Compound  Symmetry  Case  Method  Remark  Result  experiment
ZrSnSeS$_3$  Pmn2$_1$  -  r2SCAN+rVV10  -  elastic modulus c$_{44}$ 6.8 GPa; elastic modulus c$_{55}$ 8.7 GPa; elastic modulus c$_{66}$ 35.8 GPa  -
Pd$_2$Pt$_6$Al  P4$_2$/mnm  -  r2SCAN  -  volume 15 Å³ per atom  -
alpha-Cs$_2$CdI$_4$  P2$_1$/m  -  r2SCAN+rVV10  -  average electron effective mass 0.47 m_e  -
La$_3$MoO$_7$  Cmcm  -  HSE06  -  computed lowest direct bandgap 1.45 eV  -
C16H22N4NiO10S2  P-1  -  r2SCAN+rVV10  -  V$_{zz}$ at the Ni nucleus -8.24 ×10²¹ V/m²; quadrupole asymmetry parameter for nickel 0.17; magnitude of the Ni quadrupole coupling constant 32.3 MHz; highest Ni NQR frequency 16.2 MHz; V$_{zz}$ at the S nucleus -1.12 ×10²¹ V/m²; quadrupole asymmetry parameter for sulfur 1  -
Pr$_2$Pt$_2$In  P4/mbm  -  r2SCAN  -  imaginary dielectric function ε$_2$ (interband only) at 0.5 eV 84; imaginary dielectric function ε$_2$ (interband only) at 0.75 eV 60; imaginary dielectric function ε$_2$ (interband only) at 1 eV 32; imaginary dielectric function ε$_2$ (interband only) at 1.25 eV 22; imaginary dielectric function ε$_2$ (interband only) at 1.5 eV 14; imaginary dielectric function ε$_2$ (interband only) at 2 eV 16  -
NaCe$_3$GeS$_7$  P6$_3$  -  r2SCAN  -  G 33.9 GPa; modulus of elasticity 86.3 GPa; Poisson ratio (ν) 0.27; volumetric mass density 4.51 g/cm³; bulk modulus 63.3 GPa; universal anisotropy index A^U 0.23  density 4.679 g/cm³ (hexagonal, single crystal, calculated from X-ray cell)
LiNpSn$_2$Cl$_8$  P-1  -  r2SCAN+rVV10  -  distance to the convex hull 89 meV atom⁻¹; E$_{coh}$ 3.72 eV per atom; volumetric mass density 3.82 g/cm³; heat of formation with spin-orbit effects included -1.694 eV per atom  -
SrAsSe$_2$F  P4/nmm  -  r2SCAN+rVV10  -  V$_{zz}$ at the Sr nucleus 1.35 ×10²¹ V/m²; quadrupole asymmetry parameter for strontium 0.00; magnitude of the Sr quadrupole coupling constant 9.93 MHz; highest Sr NQR frequency 1.65 MHz; V$_{zz}$ at the As nucleus -8.97 ×10²¹ V/m²; quadrupole asymmetry parameter for arsenic 0.00  -
CoNiCu  P4/nmm  -  r2SCAN  -  unscreened Drude plasma energy 6.61 eV; lowest of the three principal unscreened plasma energies 6.36 eV; lowest bulk plasmon energy 11.31 eV; quasi-static Q$_{LSPR}$ (−ε$_1$/ε$_2$) at 633 nm 0.58; solar-weighted absorptance of an optically thick sample 28 %; luminous transmittance T$_{lum}$ for a 10 nm thin film 22 %  -
Y$_4$Zn$_3$Sn  R-3m  -  r2SCAN  -  mean interband ε″ (800–2500 nm) 24  -
La$_2$Ru$_2$GaSn  Cm  -  r2SCAN  -  unscreened Drude plasma energy 3.11 eV; lowest of the three principal unscreened plasma energies 2.58 eV; lowest bulk plasmon energy 14.43 eV; solar-weighted absorptance of an optically thick sample 48 %; luminous transmittance T$_{lum}$ for a 10 nm thin film 23 %; width of the hyperbolic frequency range 0.00 eV  -
K3SrCd2Cl9  P-3m1  -  r2SCAN+rVV10 shifted to the HSE06 gap  -  RI (long-wavelength limit) 1.66; ε$_{inf}$ 2.74; RI at 589 nm 1.68; long-wavelength refractive-index anisotropy 0.006; birefringence at 589 nm 0.006; Abbe value 38  -
Ba$_4$O$_3$  R-3m  -  r2SCAN+rVV10  -  R(450 nm) 12 %; R(550 nm) 7 %; R(633 nm) 18 %; R(650 nm) 22 %  -
NbPdSi  Pnma  -  r2SCAN  -  Nb 4d partial density of states at the Fermi level per eV per Nb atom 0.99; Pd 4d partial density of states at the Fermi level per eV per Pd atom 0.36; Si 3p partial density of states at the Fermi level per eV per Si atom 0.22  -
BaSn$_3$O$_4$  P-62c  -  r2SCAN  -  bulk elastic modulus 40 GPa  -
La2MgSnN  P4/mmm  -  r2SCAN  -  R(450 nm) 46 %; R(550 nm) 42 %; R(633 nm) 46 %; R(650 nm) 48 %  -
TiCo$_2$Rh  P4/mmm  -  r2SCAN  -  closest Co–Co contact distance 2.52 Å; Ti–Rh nearest-neighbor distance 2.52 Å  -
Zr$_3$Ti$_2$TaN$_6$  C2/m  -  r2SCAN  -  volume 11 Å³ per atom  -
BaPb3Br4F4  P4mm  -  r2SCAN  -  m$_e$* (DOS) 0.53 m_e; N$_C$ (300 K) 9.7e+18 cm^-3; energy difference between the first and second conduction bands 0.68 eV; m$_h$ 2.5 m_e; density of states effective mass of holes 3.0 m_e; hole effective density of states (Nv) at 300 K 1.3e+20 cm^-3  -
CrTa$_2$O$_5$N  Pmn2$_1$  -  r2SCAN+U shifted to the HSE06 gap  -  lowest photon energy with direct absorption coefficient α$_{dir}$ ≥ 1 μm⁻¹ 3.55 eV; computed optical absorption onset relative to E$_g$ 0.35 eV; lowest photon energy with direct absorption coefficient α$_{dir}$ ≥ 10 μm⁻¹ 4.04 eV; optical absorption coefficient for vertical transitions at a wavelength of 589 nm 0.00 per μm; theoretical maximum power conversion efficiency of a 0.5 μm thick solar cell from direct absorption 1.2 %  -
HfTi$_2$Ga  Cmcm  -  r2SCAN  metallic, and in good metals electrons carry most of the heat  K/G 2.26; longitudinal elastic wave velocity (v$_l$) 4.89 km/s; transverse sound velocity 2.58 km/s; mean sound velocity v$_m$ 2.88 km/s; T$_D$ 328 K; minimum lattice thermal conductivity κ$_{min}$ 0.81 W/mK  -
Ge$_4$Se$_3$S  P-1  -  r2SCAN+rVV10  -  mean Bader charge on germanium atoms 0.73 e; mean Bader charge on selenium atoms -0.68 e; mean Bader charge on sulfur atoms -0.86 e  -
FeTh$_2$S$_5$  C2/c  -  r2SCAN  -  average electron effective mass 9.10 m_e  -
C10H4Cl2N4S4  P21/c  -  r2SCAN+rVV10  -  mean Bader charge on carbon atoms 0.39 e; mean Bader charge on hydrogen atoms 0.07 e; mean Bader charge on nitrogen atoms -1.34 e; mean Bader charge on sulfur atoms 0.38 e; mean Bader charge on chlorine atoms -0.17 e  -
Ni$_5$Rh$_5$Ir$_2$  C2/m  193Ir Mössbauer spectrum  r2SCAN  -  Ir isomer shift δ (vs. Ir metal) 0.82 mm/s  -
3R-AgNiO$_2$  -  -  r2SCAN+U  -  Ni–O nearest-neighbor distance 1.97 Å; Ag–O nearest-neighbor distance 2.06 Å  -
TaNbFe$_2$  P4/mmm  -  r2SCAN  -  abs. cross section per particle volume (small sphere in water, 400–700 nm) 11 μm²/μm³; abs. cross section per particle volume (small sphere in water, 700–1350 nm) 4.4 μm²/μm³  -
Cu$_3$AlTe$_4$  P-43m  -  r2SCAN  -  perceptual lightness L* 40; color coordinate a* -7; b* value -19; metric chroma C*$_{ab}$ 21  -
PrNiO$_3$  Pnma  -  r2SCAN+U  -  local magnetic moment on Ni excluding 4f moments 1.18 μ_B  -
trigonal NaTlBaCl₆ (sodium thallium barium chloride)  P312  -  r2SCAN+rVV10  -  volume 30 Å³ per atom  -
K$_2$NaPaTe$_4$  P2/m  -  r2SCAN+rVV10  -  mean Bader basin volume V$_{Bader}$ of K 22.7 Å3; mean Bader basin volume V$_{Bader}$ of Na 10.0 Å3; mean Bader basin volume V$_{Bader}$ of Pa 22.6 Å3; mean Bader basin volume V$_{Bader}$ of Te 52.1 Å3  -